intermetallic CaAu2Zn4 (space group P42/mnm) | r2SCAN | reflectivity for light of wavelength 450 nm 64 % | reflectivity for light of wavelength 550 nm 64 % | reflectivity for light of wavelength 633 nm 67 % | reflectivity for light of wavelength 650 nm 67 %